Calculated properties

cubic NaTlGeF$_{6}$ (110) surface (#216), film 8.8 angstroms in thickness by LDA → ionization energy 7.93 eV
monoclinic InScAl$_{2}$O$_{6}$ (010) surface (#14), film 5.1 angstroms in thickness by LDA → ionization energy 6.60 eV
hexagonal Cs$_{3}$HBr$_{2}$ (11$\bar{2}$0) surface (#187), film 9.8 angstroms in thickness by PBE+D3 → ionization energy 3.47 eV
monoclinic Al$_{3}$InP$_{2}$Sb$_{2}$ (010) surface (#8), film 10.6 angstroms in thickness by r2SCAN → ionization energy 5.38 eV